Computed values

cubic titanium(III) nitride (Fm-3m, no. 225), [011] step on the (100) surface, unreconstructed monolayer-high step on vicinal (9 -1 1) with 13.4 Å wide terraces, second most favorable edge termination in PBEsol at the midpoint of the chemical potential range, 3-fold Ti as its least coordinated atom, N-deficient by 0.5 atoms per step repeat compared with bulk plus terraces by DFT (PBEsol) (remark: the same calculation in r2SCAN+rVV10 missed its lab check) -> step-edge formation energy per repeat (Δμ at the centre of the window between the elemental limits) 1346 meV, step energy per unit length at chemical potentials midway between the pure-element limits 451.9 meV/Å, ledge energy per edge period in equilibrium with a pure titanium reservoir 374 meV, ledge energy per edge period in equilibrium with a pure nitrogen reservoir 2317 meV
reaction Rh(CH2CHCH2)3(g) + 1/2 [Al(N(CH3)2)3]2(g) → RhAl(s) + 3 CH3CHCH2(g) + 3 HCN(g) + 3 CH4(g) by RPBE//rev-vdW-DF2 (remark: this method missed its lab check, putting depositions too far uphill) -> ΔE_rxn (electronic) -0.94 eV, Gibbs free energy change at 200 °C for gaseous reactants and products each at 1 bar -7.33 eV, Gibbs free energy change at 300 °C for gaseous reactants and products each at 1 bar -8.54 eV, Gibbs free energy change at 400 °C for gaseous reactants and products each at 1 bar -9.73 eV
free pair of neutral aluminum and indium atoms, pair energy minus the sum of the isolated-atom energies, lowest state found by scalar-relativistic CCSD(T) (remark: not checked against measurements) -> interatomic potential at 0.2 Å 11317.5 eV, interatomic potential at 0.25 Å 6962.8 eV, interatomic potential at 0.3 Å 4618.4 eV, interatomic potential at 0.35 Å 3220.0 eV, interatomic potential at 0.4 Å 2277.9 eV, interatomic potential at 0.45 Å 1635.1 eV
COOH adsorbed on CoSi₂(110) exposing both Co and Si atoms by r2SCAN+rVV10//rev-vdW-DF2 (remark: the same calculation in rev-vdW-DF2 missed its lab check) -> formation energy referenced to gas-phase H₂O, CH₄ and H₂ 1.19 eV
amorphous In-Ga-Zn-O (In:Ga:Zn = 2:1:1), In atom (bonded to 5 O; to 6 O without the defect; 3.39 Å from the defect) at an O vacancy (charge 0; the missing O was bonded to 3 In and 1 Ga; nearest metals In at 1.8 Å, Ga at 1.9 Å, In at 2.6 Å, In at 3.4 Å and In at 3.6 Å) by DFT (r2SCAN) (remark: not checked against measurements; a learned potential made the glass; with the core hole its sign may differ) -> ΔEB(In 1s, initial state) with respect to the pristine-film In average 0.10 eV, initial-state In 1s core-level shift (CLS) from the same atom's binding energy in the pristine structure 0.34 eV
monoclinic (P21/c) HfO2 with Ba on 3.12% of the cation sites and compensating vacancies on 1.56% of the O sites, clamped to the polar phase's (001) plane at +1% biaxial strain, in its own lowest orientation, one quasi-random Hf31BaO63 cell by DFT (PBEsol) (remark: not checked against measurements) -> mean static relative permittivity at constant strain 19.3, static permittivity normal to the film at fixed strain, with its long axis along the film's normal and its twofold axis in the film's plane 16.3, tr(ε∞)/3 4.96, smallest principal component of the clamped static dielectric tensor 15.9, intermediate principal static κ at fixed strain 20.8, largest eigenvalue of the static dielectric tensor at fixed strain 21.3
cubic gallium monoarsenide (F-43m, no. 216), uniaxial strain ⊥ (100), zero transverse strain by DFT (PBEsol) (remark: not checked against measurements) -> theoretical strength σth without Poisson contraction (uniaxial strain, first Cauchy stress peak) 18.4 GPa, critical engineering strain εc at peak tensile stress 33 %
Mg/Hf co-doped rocksalt AlN with 25% Mg and 25% Hf on the cation sites, cell and ions relaxed to zero stress, single Al₂₄Mg₁₂Hf₁₂N₄₈ SQS cell by r2SCAN+rVV10 -> average volume per cation 19.49 Å3
MoN (Pnma), H migration by the interstitial mechanism, no tunneling, in the slowest direction, along [100] by r2SCAN+rVV10 + harmonic transition-state theory on rescaled r2SCAN geometries and vibrations (remark: not checked against measurements; most of the impurity would be trapped at vacancies, so a measured diffusivity would be lower) -> log₁₀[D(100 °C)/(m² s⁻¹)] -15.1, log₁₀[D(400 °C)/(m² s⁻¹)] -11.0, log₁₀[D(800 °C)/(m² s⁻¹)] -9.3, activation energy for diffusion from the Arrhenius slope at 400 °C 0.65 eV, common logarithm of the diffusion frequency factor D₀ in m²/s at 400 °C -6.2
perovskite (SrTiO₃)_4 containing 1 substitutional Ba at Sr positions, (001) film at -2% biaxial strain, space group Cmm2, pseudocubic axes a ≤ b by DFT (LDA) (remark: the same calculation in r2SCAN+rVV10 missed its lab check; for one orientation of the dopants; the cell is polar, so this may be a frozen ferroelectric's response; r2SCAN+rVV10 missed a lab check of how strain shifts anatase's soft mode; omits the quantum motion that keeps real SrTiO3 non-polar) -> soft-mode frequency ωs in the a direction 160 cm^-1, soft-mode frequency ωs in the b direction 78 cm^-1, c-axis soft-mode frequency 95 cm^-1, fractional soft-mode contribution to ε_ion along a 0.41, soft-mode fraction of the ionic dielectric tensor component ε_ion,bb 0.20, Δε_soft/ε_ion along c 0.29
bare α-Al2O3(0001), C atom (in CH3; bonded to 3 H, and to Al of the surface) of reacted AlMe2(OiPr) (split into C4H10AlO (on Al and O) and CH3 (on Al)), coverage 0.73 per nm² by PBEsol ΔSCF on r2SCAN+rVV10 geometries (remark: not checked against measurements; other products may be lower) -> shift in C 1s binding energy from that of C bonded to 3 H and Al in dimethylaluminum isopropoxide (DMAI) vapor -0.69 eV
Y adatom on free-standing monolayer 2H-MoS₂ by r2SCAN+rVV10 (remark: the same atoms are lower as another defect; such values missed their lab check) -> (+1/0) charge transition level above the VBM 1.19 eV, donor ionization energy (+1/0) 0.58 eV, Fermi-level position of the +1/0 charge-state transition, with the vacuum level as zero -4.97 eV, acceptor ionization energy (0/-1) 2.02 eV, (0/-1) charge transition level below the CBM -0.26 eV, Fermi-level position of the 0/-1 charge-state transition, with the vacuum level as zero -4.14 eV
the gas-phase reaction Al(NMe2)3 + NH3 → Al(NH2)(NMe2)2 + HNMe2 by transition-state theory on r2SCAN-D4//PBE0-D3(BJ) (remark: not checked against measurements; the saddle lies below the separated products; the reactants first form a complex; the barrier from the reactants' complex may be much higher) -> decadic logarithm of the rate per molecule (s⁻¹) at T = 200 °C with 100 Pa of the co-reactant 6.9, decadic logarithm of the rate per molecule (s⁻¹) at T = 300 °C with 100 Pa of the co-reactant 6.2, decadic logarithm of the rate per molecule (s⁻¹) at T = 400 °C with 100 Pa of the co-reactant 5.7
Cl-terminated Si₀.₅Ge₀.₅(100)-(2×1) with one Cl per dimer atom, etch step (*Si)GeCl3 → *SiCl + GeCl2(g) (GeCl2 leaving; once the site has reacted with 2 HCl), Ge center with initial d(Ge–Cl) = 2.15, 2.16, 2.16 Å and d(Ge–Si) = 2.45 Å, breaking both the 2.16 and 2.45 Å bonds, cell area 1.22 nm² by transition-state theory on RPBE//r2SCAN+rVV10 (remark: r2SCAN+rVV10 missed its lab check on barriers; includes the strain of a crowded layer; one random arrangement of the alloy) -> base-10 logarithm of the rate constant k (s⁻¹) for crossing the activation barrier at 25 °C 2.7, base-10 logarithm of the rate constant k (s⁻¹) for crossing the activation barrier at 250 °C 7.1, base-10 logarithm of the rate constant k (s⁻¹) for crossing the activation barrier at 600 °C 9.4
*TiI3 → *TiI2 + *I on Al3Ti(110) (Al-terminated) by harmonic transition-state theory on r2SCAN+rVV10//rev-vdW-DF2 (remark: the same calculation in rev-vdW-DF2 missed its lab check on barriers) -> log10 of the forward rate coefficient in s⁻¹ at 200 °C 8.9, log10 of the forward rate coefficient in s⁻¹ at 300 °C 9.5, log10 of the forward rate coefficient in s⁻¹ at 400 °C 9.9, 300 °C reverse rate constant per site at unit coverages, log10(k/s⁻¹) 10.4
amorphous InGaZnO4 of low density (5.24 g/cm³), Zn atom (neighbours O at 1.89, 1.92, 2.05 and 2.08 Å; nearest metal In at 2.92 Å; 2.36 Å from the defect) at interstitial H (charge +1; as a hydroxyl; nearest metals Zn at 2.4 Å, In at 2.5 Å, In at 2.7 Å, In at 2.7 Å and Zn at 3.6 Å) by LAK ΔSCF on r2SCAN geometries (remark: not checked against measurements; a learned potential made the glass; without the cell's charged background, about 0.2 eV higher per unit of positive charge) -> Zn 2p core-level binding energy shift relative to the Zn average in the defect-free film -0.01 eV
amorphous In-Ga-Zn oxide (In:Ga:Zn = 2:1:3), Zn atom (bonded to 4 O; 2.46 Å from the defect) at interstitial H (charge +1; as a hydroxyl; nearest metals Zn at 2.5 Å, Zn at 2.5 Å, In at 2.7 Å, Zn at 2.7 Å and In at 3.0 Å) by LAK on r2SCAN geometries (remark: such values missed their lab check; a learned potential made the glass) -> nuclear quadrupole coupling constant C_Q of ⁶⁷Zn 15.5 MHz
one Pt atom on a free-standing trigonal-prismatic (1H) WSe₂ monolayer lacking one Se atom in the upper face and the Se atom directly beneath it, relaxed adsorption geometry by r2SCAN+rVV10 -> net Bader charge of Pt -0.50 e, local magnetic moment on the Pt atom from Hirshfeld partitioning 0.00 μ_B, total magnetic moment 0 μ_B, shortest Pt–W interatomic distance 2.61 Å
gaseous GeH3(vinyl), name: vinylgermane by r2SCAN-D4//ωB97X-D3(BJ) (remark: not checked against measurements) -> vertical ionization energy 9.93 eV, ionization energy (adiabatic) 9.38 eV
H-passivated Ge(100)-2×1 surface made up of H–Ge–Ge–H dimers, cell's unreacted Ge-H bonds (7, held in place) around the step Ge-H* + SiMe3(NMe2) → Ge-NMe2* + SiHMe3, 1.3 nm² supercell by PBEsol Born charges (remark: not checked against measurements; rough, from few k-points) -> total IR absorption intensity of these bonds' stretches in the step's initial state (E-field along the surface normal) 177 km/mol
P substituting for Sc at the Σ3 (112)[1-10] symmetric tilt grain boundary in L12 Al3Sc, 1.22 solute atoms per nm² by LAK + Landauer transport (remark: the same calculation in r2SCAN missed its lab check on pure metals' clean boundaries; may not be converged) -> ΔRA relative to the clean boundary 0.030 fΩ m², area-normalized resistance 1.81 fΩ m², average electron reflection coefficient 50.3 %, Landauer conductance per unit area 0.2786 ×10¹⁵ S/m²
cubic cadmium(II) telluride (F-43m, no. 216), glide on (001) with slip vector 1/2[110], d = 1.64 Å between the atomic planes on either side of the cut by PBEsol on r2SCAN geometries (remark: not checked against measurements) -> unstable stacking fault energy γ_usf with relaxation only normal to the slip plane 961 mJ/m²
second intermediate in the aqueous cleavage of the B-O bond of B(OH)2-OSi(OH)3 (a cluster model of borosilicate glass) by water (helped by H2SO4), 3 further explicit waters, etchant at 1 mol/L, its parts already together, associative path; at this point: adduct by B3LYP-D4/C-PCM -> B–O(leaving group) distance 1.599 Å
reactant complex of the gas-phase reaction Si(CH3)3(N(CH3)2) + Si(OH)3(Si(OH)3) → Si(CH3)3(Si(OH)3) + Si(OH)3(N(CH3)2), singlet; second reactant: a molecular model of an oxygen vacancy, which is an Si-Si bond; surface modeled: silica by PBE0-D3(BJ)//ωB97X-D3(BJ) (remark: not checked against measurements) -> ΔH_298 with respect to the isolated reactants -50.0 kJ/mol
amorphous indium gallium zinc oxide (In:Ga:Zn = 10:1:1 in atomic ratio) with interstitial hydrogen, sample #2, 177 atoms by HSE06 (relaxed in HSE06) (remark: a learned potential made the glass; not checked against measurements; the RPA puts such levels lower in energy) -> +1/-1 charge-state transition level measured downward from the CBM (each charge at its preferred site, non-hydride configurations excluded at -1) -1.24 eV, depth of the thermodynamic transition level ε(+1/-1) below the CBM, using the most stable site for each charge -1.24 eV
the gas-phase dissociative ionization e⁻ + SnF4(thf) → SnF3(thf)⁺ + F + 2 e⁻, thf: tetrahydrofuran by ωB97M-V//ωB97X-D3(BJ) (remark: not checked against measurements) -> thermodynamic energy threshold E_thr at 0 K 12.19 eV
the reaction cyclo[CH2CH2CH2CH2CH2CH]* → cyclo[CH2CH2CH2CH2CHCH]* + H* on Mo/N-terminated β-Mo2N(001) by harmonic transition-state theory on RPBE//rev-vdW-DF2 -> log10 of the forward rate coefficient in s⁻¹ at 200 °C 8.8, log10 of the forward rate coefficient in s⁻¹ at 300 °C 9.7, log10 of the forward rate coefficient in s⁻¹ at 400 °C 10.3, 300 °C reverse rate constant per site at unit coverages, log10(k/s⁻¹) 11.0
hcp Ru(0001) / 3 atomic planes of Ta-terminated rock-salt TaN(111) / fcc Rh(111) junction, lowest layer named first, shared in-plane supercell holding 4:3:4 surface cells, peak strain 0.3%, angle between close-packed rows across the lower interface 30°, across the upper 30° by LAK + Landauer transport (remark: the same calculation in r2SCAN missed its lab check on sharp joins of pure metals; an idealized interface) -> area-normalized resistance 1.02 fΩ m², electron reflection coefficient R (mean), bottom Ru side incidence 61.4 %, 1 − T̄ for electrons incident from the upper Rh (T̄ = mean transmission probability) 70.7 %, Landauer conductance per unit area 0.6458 ×10¹⁵ S/m²
the reaction CH2* + O* → CH* + OH* on Ni(111) by rev-vdW-DF2 (remark: this method missed its lab check) -> activation barrier from reactants adsorbed at infinite separation 1.18 eV
e + BCl(OH)₂ → Cl + B(OH)₂+ + 2e (dissociative ionization, gas phase) by B2GP-PLYP-D3(BJ)//ωB97X-D3(BJ) (remark: not checked against measurements) -> thermodynamic energy threshold E_thr at 0 K 11.88 eV
a-SiO₂ (4.1 OH/nm²), reaction O-H* + InMe3 → O-InMe2* + CH4 (InMe3 = trimethylindium) at a full inhibitor layer of (dimethylamino)trimethylsilane (bound by SiMe3(NMe2) + H* → SiC3H9* + C2H7N; 2.8 per nm²), surface cell area 1.45 nm², p = 10 Pa by transition-state theory on rev-vdW-DF2//r2SCAN+rVV10 (remark: not checked against measurements; one patch of a glass that a learned potential made; the slab has a lower form; with estimated vibrations) -> log10 of the net rate per site in s⁻¹ at 150 °C, ignoring competing reactions -13.5, log10 of the net rate per site in s⁻¹ at 250 °C, ignoring competing reactions -11.4, log10 of the net rate per site in s⁻¹ at 350 °C, ignoring competing reactions -10.0
F adatom on Mo(110) precovered with 16.9 Si atoms per nm², 1.12 nm² surface supercell by rev-vdW-DF2 -> q_Bader(ads) -0.86 e, Δφ on adsorption 0.19 eV, highest harmonic wavenumber of the adsorbate 632 cm^-1